DFT results

[DFT-HSE06] orthorhombic Ir₅Ta₃ (Cmmm, no. 65), neutral Va_Ta center (next to 8 Ir and 4 Ta), 32 atoms per supercell: density of states N(E) averaged over approximately EF ± 0.4 eV = 0.446 states/eV per atom
[DFT-HSE06] La4NP2Bi (Cmcm): density of states N(E) averaged over approximately EF ± 0.4 eV = 0.126 states/eV per atom
[DFT-HSE06] Hf4AuC2S (P-6m2): density of states N(E) averaged over approximately EF ± 0.4 eV = 0.367 states/eV per atom
[DFT-HSE06] hexagonal Ni₃TiGe₂ (P6₃/mmc, no. 194), Sn_Ge center, 1 out of 12: density of states N(E) averaged over approximately EF ± 0.4 eV = 0.486 states/eV per atom
[DFT-PBEsol] tetragonal ZnNi₂Ti₃ (P4/mmm, no. 123): density of states N(E) averaged over approximately EF ± 0.4 eV = 1.253 states/eV per atom
[vdW-DF2] orthorhombic Ga₃Ir₄TaCa₂ (C222, no. 21), Si_Ga center (4-fold site), 1 out of 9: density of states N(E) averaged over approximately EF ± 0.4 eV = 0.552 states/eV per atom
[AM05] cubic Zr₆Sc₂SO (Fm3̄m, no. 225): density of states N(E) averaged over approximately EF ± 0.4 eV = 0.805 states/eV per atom, excess enthalpy over a mechanical mixture of Pm3̄m ScZr₃O and Pm3̄m ScZr₃S = -47.98 meV/atom
[r2SCAN+SOC] orthorhombic Mo₁₃W₃ (Amm2, no. 38), neutral Va_Mo center (site 2 of 7), 32 atoms per supercell (remark: doubtful): density of states N(E) averaged over approximately EF ± 0.4 eV = 0.545 states/eV per atom